Simulation summary

r2SCAN-D4//ωB97X-D3(BJ) predicts that the gas-phase reaction Si(CH3)2(N(CH3)2)2 + Si(OH)(NH2)3 → Si(CH3)2(N(CH3)2)(OSi(NH2)3) + HN(CH3)2 (second reactant: a molecular model of a silanol on nitride; surface modeled: silicon nitride) (remark: not checked against measurements; part of the path wasn't followed, so the barrier may be higher) has a Δ‡H at 298 K (singlet PES, referenced to separated reactants) of 51.7 kJ/mol.
rev-vdW-DF2 gives BO adsorbed on Al-terminated Al3Ti(110) a shortest B-Ti distance (adsorbate B, surface Ti) of 2.15 Å, a shortest B-Al distance (adsorbate B, surface Al) of 2.21 Å, a shortest O-Al distance (adsorbate O, surface Al) of 1.88 Å and a r(B–O) within the adsorbate of 1.32 Å.
PBEsol ΔSCF on r2SCAN+rVV10 geometries gives a surface Ru atom (bonded to 6 Al and 4 Ru, and to Cl of the adsorbate; 0.1 Å above the adsorbate-free surface's top heavy atom; one of 4 alike) beside intact adsorbed ZrCl4 on pristine RuAl (110) facet (coverage 1.00 per nm²) (remark: its lab check passed, but had no case like this; its calibration, in a metal, may not carry over) a Ru 3d5/2 core-level binding energy (CLBE, Fermi-level reference, aligned to one measured peak) of 278.63 eV.
r2SCAN+rVV10 gives the etch step (*O)3SiF + CH2F2(g) → (*O)2SiF2 + *OCH2F (CH2F2 breaking the Si-O back bond) on OH-terminated amorphous SiO$_{2}$ (4.1 OH nm⁻²) (at the Si that starts bonded to F at 1.58, O at 1.60, O at 1.61 and O at 1.63 Å, whose 1.63 Å bond breaks, 1.45 nm² cell) (remark: one patch of a glass that a learned potential made; one site of one small amorphous model; the reference surface relaxed to a lower form; the surface is metastable, as it has a lower form) a zero-point contribution to the activation barrier measured from the adsorbed reactant of -0.07 eV, a zero-point vibrational energy (ZPVE) contribution to the transition state energy relative to isolated reactants of -0.05 eV, a ZPE correction to the reactant adsorption energy of 0.03 eV and a ZPE correction to the reaction energy (separated reactants → product) of 0.02 eV.
a mean-field microkinetic model on rev-vdW-DF2 (worse than guessing on published processes) gives two-step (AB) thermal ALD of Ru on single-crystal Ru(0001), A = Ru$_{3}$(CO)$_{12}$, B = O$_{3}$ (doses: 10 Pa for 2 s then 100 Pa for 10 s, with 5 s purges) (remark: this model missed its lab check; the model has no sink for the precursor's carbon, so any that stays limits growth; rests on which adsorbates are assumed to crowd each other; the film may be impure) a lower bound of the atomic layer deposition temperature window, scanned over 50–400 °C of 50 °C.
r2SCAN + T-matrix and Boltzmann transport gives Cd on Si's site in 3C-SiC (space group F-43m) (charge -2, no free-carrier scattering, 1e20 defects/cm³) (remark: this method missed its lab check on dopants that give free carriers; the defect's scattering is probably a little low; may not be converged in the phonon mesh) a phonon thermal conductivity at room temperature with mean free paths limited to 20 nm by boundary scattering of 30.3 W/(m·K), a phonon thermal conductivity at room temperature with mean free paths limited to 100 nm by boundary scattering of 66.7 W/(m·K) and a phonon thermal conductivity at room temperature with mean free paths limited to 1000 nm by boundary scattering of 106 W/(m·K).
PBEsol on rescaled r2SCAN geometries predicts that an interstitial O atom in Ta$_{2}$N (space group P$\bar{3}$1m) (another low site, O next to 4 Ta and 3 N, 1.64 Å from the nearest ideal Ta site) (remark: not checked against measurements) has a ZPE-uncorrected site energy measured from the r2SCAN-preferred oxygen site (coordination of 6 Ta and 2 N) of 0.25 eV.
transition-state theory on HSE06-D3(BJ)//r2SCAN+rVV10 with a ωB97M-V cluster correction predicts that the reaction Cl* + H* → HCl(g) (recombinative desorption) at the two atoms of the upper terrace's last dimer (Si-Cl and Si-H) on stepped silicon (001)-(2×1) surface, rebonded SB edge structure, all other surface sites capped by H (4.73 nm² cell) (remark: r2SCAN+rVV10 missed its lab check on barriers; a bare dimer is flat rather than buckled in some state; the products lie above the transition state) has a log10 k (k in s⁻¹) at 400 °C of -7.1, a log10 k (k in s⁻¹) at 600 °C of -2.3, a log10 k (k in s⁻¹) at 800 °C of 0.7 and a log10 k (k in s⁻¹) at 1000 °C of 2.8.
LAK on r2SCAN geometries predicts that an O atom (bonded to 2 In and 2 Zn; 2.86 Å from the defect) at interstitial H (charge -1; as H on metal; nearest metals In at 1.9 Å, In at 2.0 Å, Zn at 2.2 Å, Ga at 3.2 Å and Zn at 3.3 Å) in underdense amorphous InGaZnO$_{4}$ of density 5.53 g/cm³ (remark: such values missed their lab check; a learned potential made the glass; usually not the lowest form at this charge) has an oxygen-17 quadrupolar coupling C_Q of 2.00 MHz.
rev-vdW-DF2 gives CH$_{2}$C(C)CCH* on mixed Ru/Si-terminated RuSi(110) (CsCl structure) a net QTAIM charge on the adsorbate of -2.49 e, a work function shift on adsorption at 1 adsorbate per 0.97 nm² of -0.56 eV and a highest harmonic vibrational frequency of the adsorbate of 3136 cm⁻¹.
LAK on r2SCAN geometries predicts that a Ga atom (bonded to 4 O; 3.56 Å from the defect) at interstitial H (charge -1; as a hydroxyl; nearest metals Ga at 2.5 Å, Ga at 2.6 Å, Ga at 2.9 Å, Ga at 3.0 Å and Zn at 3.2 Å) in non-crystalline In–Ga–Zn oxide with [In]:[Ga]:[Zn] = 1:2:1 (remark: such values missed their lab check; a learned potential made the glass; metals trap two of the electrons, and in HSE06 such forms are almost never as stable as charge +1) has a ⁷¹Ga quadrupole coupling C_Q (eQV_zz/h) of 14.2 MHz.
PBE0-D3(BJ)/SMD//B3LYP-D4 gives aqueous-phase Si–C bond cleavage by H2O in a SiF$_{3}$-CH$_{3}$ cluster model of low-k organosilicate glass (3 further explicit waters, in pure water, associative path) (remark: this method missed its lab check) an effective activation Gibbs energy at 25 °C (maximum rise above the lowest preceding minimum, reactants included) of 147.9 kJ/mol and a log10 k (Eyring, per bond, k in s⁻¹, 25 °C, pure water) of -13.1.